{"compound": "wurtzite ZnO", "system": "point defect Pt_{Zn}, charge -1, spin 1/2, about Cs symmetry, nucleus: Zn with 4 O at 1.98 to 1.99 Å, 2.85 Å from the atom with the most spin, mean of 2 alike", "method": "r²SCAN on HSE06 geometries", "remark": "the sign means little, as η is near 1", "CQ(⁶⁷Zn) [MHz]": 6.24}